First-principles data

DFT-r2SCAN run on CdCu2S3SeSi in Cm finished: aa component of the lattice thermal conductivity tensor at 300 K (BTE with r2SCAN force constants) = 4.50 W m-1 K-1, κph(300 K) parallel to b from the Peierls–Boltzmann equation at the r²SCAN level = 4.33 W m-1 K-1, lattice contribution to the c-axis thermal conductivity at 300 K from Boltzmann transport theory at the r2SCAN level = 3.65 W m-1 K-1, thermal-conductivity-weighted median phonon mean free path at 300 K from r2SCAN BTE calculations = 147.3 nm, isotope-pure κph at T = 300 K, averaged over directions (BTE, r2SCAN) = 3.98 W m-1 K-1, Γ_4ph/Γ_total of heat-carrying phonons at 300 K (r2SCAN, BTE) = 14.8 %
DFT-r2SCAN run on kesterite copper zinc tin sulfide finished: aa component of the lattice thermal conductivity tensor at 300 K (BTE with r2SCAN force constants) = 9.33 W m-1 K-1, κph(300 K) parallel to b from the Peierls–Boltzmann equation at the r²SCAN level = 9.33 W m-1 K-1, lattice contribution to the c-axis thermal conductivity at 300 K from Boltzmann transport theory at the r2SCAN level = 9.62 W m-1 K-1, thermal-conductivity-weighted median phonon mean free path at 300 K from r2SCAN BTE calculations = 206.5 nm, isotope-pure κph at T = 300 K, averaged over directions (BTE, r2SCAN) = 9.52 W m-1 K-1, Γ_4ph/Γ_total of heat-carrying phonons at 300 K (r2SCAN, BTE) = 17.0 % [experiment: thermal conductivity = 4.72 W/(m K) (300 K)]
r2SCAN+rVV10 run on GaInSe4Zn in I-4 finished: aa component of the lattice thermal conductivity tensor at 300 K (BTE with r2SCAN force constants) = 6.33 W m-1 K-1, κph(300 K) parallel to b from the Peierls–Boltzmann equation at the r²SCAN level = 6.33 W m-1 K-1, lattice contribution to the c-axis thermal conductivity at 300 K from Boltzmann transport theory at the r2SCAN level = 6.15 W m-1 K-1, thermal-conductivity-weighted median phonon mean free path at 300 K from r2SCAN BTE calculations = 81.8 nm, isotope-pure κph at T = 300 K, averaged over directions (BTE, r2SCAN) = 6.42 W m-1 K-1, Γ_4ph/Γ_total of heat-carrying phonons at 300 K (r2SCAN, BTE) = 8.6 %
DFT-r2SCAN run on O10Sn4Ti in P-1 finished: aa component of the lattice thermal conductivity tensor at 300 K (BTE with r2SCAN force constants) = 17.71 W m-1 K-1, κph(300 K) parallel to b from the Peierls–Boltzmann equation at the r²SCAN level = 19.89 W m-1 K-1, lattice contribution to the c-axis thermal conductivity at 300 K from Boltzmann transport theory at the r2SCAN level = 19.63 W m-1 K-1, thermal-conductivity-weighted median phonon mean free path at 300 K from r2SCAN BTE calculations = 81.4 nm, isotope-pure κph at T = 300 K, averaged over directions (BTE, r2SCAN) = 19.75 W m-1 K-1, Γ_4ph/Γ_total of heat-carrying phonons at 300 K (r2SCAN, BTE) = 3.6 %
DFT-r2SCAN run on Cd4BeS5 in I-4 finished: aa component of the lattice thermal conductivity tensor at 300 K (BTE with r2SCAN force constants) = 6.30 W m-1 K-1, κph(300 K) parallel to b from the Peierls–Boltzmann equation at the r²SCAN level = 6.30 W m-1 K-1, lattice contribution to the c-axis thermal conductivity at 300 K from Boltzmann transport theory at the r2SCAN level = 5.11 W m-1 K-1, thermal-conductivity-weighted median phonon mean free path at 300 K from r2SCAN BTE calculations = 200.9 nm, isotope-pure κph at T = 300 K, averaged over directions (BTE, r2SCAN) = 6.02 W m-1 K-1, Γ_4ph/Γ_total of heat-carrying phonons at 300 K (r2SCAN, BTE) = 11.7 %
r2SCAN+rVV10 run on MgCdSn2P4 in I-4 finished: aa component of the lattice thermal conductivity tensor at 300 K (BTE with r2SCAN force constants) = 14.57 W m-1 K-1, κph(300 K) parallel to b from the Peierls–Boltzmann equation at the r²SCAN level = 14.57 W m-1 K-1, lattice contribution to the c-axis thermal conductivity at 300 K from Boltzmann transport theory at the r2SCAN level = 14.57 W m-1 K-1, thermal-conductivity-weighted median phonon mean free path at 300 K from r2SCAN BTE calculations = 314.8 nm, isotope-pure κph at T = 300 K, averaged over directions (BTE, r2SCAN) = 15.33 W m-1 K-1, Γ_4ph/Γ_total of heat-carrying phonons at 300 K (r2SCAN, BTE) = 14.6 %
DFT-r2SCAN run on SrAl4O7 in C2/c finished: aa component of the lattice thermal conductivity tensor at 300 K (BTE with r2SCAN force constants) = 7.23 W m-1 K-1, κph(300 K) parallel to b from the Peierls–Boltzmann equation at the r²SCAN level = 7.04 W m-1 K-1, lattice contribution to the c-axis thermal conductivity at 300 K from Boltzmann transport theory at the r2SCAN level = 10.85 W m-1 K-1, thermal-conductivity-weighted median phonon mean free path at 300 K from r2SCAN BTE calculations = 52.7 nm, isotope-pure κph at T = 300 K, averaged over directions (BTE, r2SCAN) = 8.44 W m-1 K-1, Γ_4ph/Γ_total of heat-carrying phonons at 300 K (r2SCAN, BTE) = 5.0 %
DFT-r2SCAN run on Ca3MoO6 in R-3 finished: aa component of the lattice thermal conductivity tensor at 300 K (BTE with r2SCAN force constants) = 6.75 W m-1 K-1, κph(300 K) parallel to b from the Peierls–Boltzmann equation at the r²SCAN level = 6.75 W m-1 K-1, lattice contribution to the c-axis thermal conductivity at 300 K from Boltzmann transport theory at the r2SCAN level = 6.00 W m-1 K-1, thermal-conductivity-weighted median phonon mean free path at 300 K from r2SCAN BTE calculations = 47.9 nm, isotope-pure κph at T = 300 K, averaged over directions (BTE, r2SCAN) = 6.56 W m-1 K-1, Γ_4ph/Γ_total of heat-carrying phonons at 300 K (r2SCAN, BTE) = 3.3 %